Simulation summary

We ran RPA, on RPBE's structures on the (01-12) surface of Sc3Ti5N8 [R-3m] and found that its CO adsorption energy E_ads calculated within the random-phase approximation (RPA) is -0.33 eV.

When the (11-2) surface plane of Li4Sr3Si2N6 [C2/m, No. 12] is calculated with r2SCAN+rVV10, the surface formation energy is 1.09 J/m².

We ran r2SCAN+rVV10 on the (102) surface plane of KTlCO3 [C2/c, No. 15] and found that its χ (semilocal DFT) is 1.18 eV and its ionization energy (IE) calculated with a semilocal XC functional is 4.83 eV.

We ran r2SCAN+rVV10 on the (21-31) surface plane of Ta7Ru6B8 [P6/m, No. 175] and found that its surface formation energy is 3.44 J/m².

We ran hybrid DFT (HSE06) on Cs3OBr [P63/mmc, No. 194] and found that its calculated direct gap E_g^dir is 3.01 eV.

When TmMoO4 [C2/c] is calculated with DFT (r2SCAN), the shear modulus is 78 GPa and the Young modulus is 205 GPa.

We ran HSEsol on BaZn2O3 [Immm, No. 71] and found that its net magnetization is 0.00 Bohr magnetons per atom.

We ran DFT (r2SCAN) on Pd5Sn [Cmme, No. 67] and found that its cell volume per atom is 15.7 Å^3/atom.

We ran DFT (r2SCAN) on RbAu(SeO4)2 [C2/m, No. 12] (remark: or more) and found that its highest hole effective mass in any crystal direction is 50 m_e.

We ran DFT (r2SCAN) on TaNb3V4O20 [Pm] and found that its net magnetization is 0.00 Bohr magnetons per atom.

When nickel orthogermanate [Fd-3m, No. 227] is calculated with r2SCAN, Reuss's bound at 300 K, the Reuss bulk modulus K_R at 300 K (r2SCAN) is 202.6 GPa. Measurements on Ni2GeO4 (Fd-3m) find a bulk modulus of 203 GPa.

When AuCu3-type ScIn3 [Pm-3m, No. 221] is calculated with DFT (r2SCAN), the mean energy for a set of vacant lattice sites is 0.30 eV.

We ran DFT (r2SCAN) on indium(II) selenide [Pnnm, No. 58] and found that its cell volume per atom is 27.7 Å^3/atom.

When Hf3PdN [Cmcm] (elements: metals) is calculated with DFT (r2SCAN), the lowest E_f (antisite pair) is 3.83 eV.

When the (11-24) surface plane of SrPd2In [P63/mmc, No. 194] is calculated with DFT (r2SCAN), the surface formation energy is 0.91 J/m².

We ran RPBE on the (210) surface plane of BaSi2-type barium digermanide (remark: on (210), C next to Ge, O to Ba and Ge) and found that its final-state energy E_FS for CO2 dissociation (adjacent fragments, RPBE) is 0.57 eV.

We ran r2SCAN+rVV10 on CuInGeS4 [I-4, No. 82] and found that its shear modulus is 23 GPa and its Young modulus is 59 GPa.

We ran HSE06 with spin-orbit coupling on CaGe4O9 [C2, No. 5] and found that its calculated band gap is 5.17 eV.

We ran DFT (r2SCAN) on LaCO [C2/m, No. 12] and found that its shear modulus is 27 GPa and its Young modulus is 74 GPa.

We ran DFT (r2SCAN) on a dilute Rh solute in Hf5ZrN5 [C2/m] and found that its Rh solution enthalpy is 1.97 eV, its dissolution energy of rhodium at saturation is 3.57 eV and its Rh solute misfit volume ΔV is -2.2 Å³.

When α-zirconium nitride iodide [Pmmn, No. 59] is calculated with hybrid DFT (HSE06), the calculated band gap is 2.19 eV.

When Ta3Te2 [I4/mmm, No. 139] is calculated with DFT (r2SCAN), the net magnetization is 0.00 Bohr magnetons per atom.

When Gd2MgIr2 [P4/mbm, No. 127] is calculated with DFT (r2SCAN), the signed spin polarisation of the current (majority +, minority −) is 0.00 %, the minimum plasma frequency over all directions is 2.14 eV, the free-carrier plasma frequency along the direction where it is highest is 2.43 eV, the ρλ product is 32.4 10⁻¹⁶ Ω m², the resistivity–mean free path product along the most favorable axis is 29.3 10⁻¹⁶ Ω m² and the ρ × λ (worst-case axis) is 41.2 10⁻¹⁶ Ω m².

When BaIn2Te4 [Cccm, No. 66] (elements: In and Te) is calculated with DFT (r2SCAN), the lowest In–Te antisite pair formation energy is 3.63 eV.